N12-SX run on In2HfO5, (001)-cut slab, approximately 11 Å thick, indexed in the unit cell of the ordered structure finished: E_vac − E_CBM = 3.32 eV
N12-SX run on HgGaSbTe [R3m], (11-20) surface, 6.6 Å film finished: E_vac − E_CBM = 4.17 eV